DFT results

1. amorphous gallium zinc oxide with an atomic Ga:Zn ratio of 1:1, O atom (bonded to 3 Ga at 1.84 to 2.01 Å), defect-free, quenched sample 4: HSE06 on r²SCAN geometries (remark: such values missed their lab check; a learned potential made the glass) ¹⁷O QCC (C_Q) 5.21 MHz
2. amorphous indium gallium zinc oxide with an atomic ratio of In:Ga:Zn = 3:2:1, O atom (bonded to 3 In and 1 Zn at 1.96 to 2.25 Å), defect-free, quenched sample 6: HSE06 on r²SCAN geometries (remark: such values missed their lab check; a learned potential made the glass) ¹⁷O QCC (C_Q) 2.73 MHz
3. amorphous gallium zinc oxide with an atomic Ga:Zn ratio of 5:1, O atom (bonded to 3 Ga at 1.84 to 1.95 Å), defect-free, quenched sample 3: HSE06 on r²SCAN geometries (remark: such values missed their lab check; a learned potential made the glass) ¹⁷O QCC (C_Q) 6.33 MHz
4. amorphous indium zinc oxide with an atomic In:Zn ratio of 1:2, O atom (of a hydroxyl; neighbours Zn at 2.05 Å (which has 4 O), In at 2.14 Å (5 O); H at 0.965 Å; 0.97 Å from the defect) at interstitial H (charge -1; as a hydroxyl; nearest metals Zn at 2.7 Å, In at 2.7 Å, Zn at 2.8 Å, Zn at 3.1 Å and Zn at 3.1 Å): r2SCAN (remark: such values missed their lab check; a learned potential made the glass; it may ionize in a larger cell; metals trap two of the electrons, and in HSE06 such forms are almost never as stable as charge +1; includes a lasting rearrangement of the glass) ¹⁷O QCC (C_Q) -6.97 MHz, η$_{Q}$ 0.85
5. amorphous indium gallium zinc oxide with an atomic ratio of In:Ga:Zn = 2:3:1, O atom (bonded to 1 In and 2 Ga at 1.83 to 2.00 Å), defect-free, quenched sample 4: HSE06 on r²SCAN geometries (remark: such values missed their lab check; a learned potential made the glass) ¹⁷O QCC (C_Q) 6.33 MHz
6. amorphous indium gallium oxide with an atomic In:Ga ratio of 1:1, O atom (bonded to 4 In; 2.99 Å from the defect) at interstitial H (charge +1; as a hydroxyl; nearest metals In at 2.7 Å, In at 2.7 Å, In at 2.8 Å, Ga at 3.0 Å and Ga at 3.4 Å): HSE06 on r²SCAN geometries (remark: such values missed their lab check; a learned potential made the glass) ¹⁷O QCC (C_Q) 1.81 MHz
7. amorphous indium gallium oxide with an atomic In:Ga ratio of 1:5, O atom (bonded to 1 In and 2 Ga; to 2 Ga without the defect; 3.34 Å from the defect) at interstitial H (charge -1; as a hydroxyl; nearest metals Ga at 2.4 Å, In at 2.6 Å, Ga at 2.6 Å, Ga at 2.9 Å and In at 3.2 Å): LAK on r²SCAN geometries (remark: such values missed their lab check; a learned potential made the glass; metals trap two of the electrons, and in HSE06 such forms are almost never as stable as charge +1; includes a lasting rearrangement of the glass; the sign means little, as η is near 1) ¹⁷O QCC (C_Q) -3.47 MHz
8. amorphous indium zinc oxide with an atomic In:Zn ratio of 1:1, O atom (bonded to 2 In and 2 Zn; 2.63 Å from the defect) at an O vacancy (charge 0; the missing O was bonded to 4 In; nearest metals In at 1.4 Å, In at 2.0 Å, In at 2.4 Å, In at 2.5 Å and Zn at 3.3 Å): LAK on r²SCAN geometries (remark: such values missed their lab check; a learned potential made the glass) ¹⁷O QCC (C_Q) 1.94 MHz